Computed values

trigonal Sn2CdNi (space group P-3m1) / PET-OMat-S (machine-learned potential) / bulk modulus 64 GPa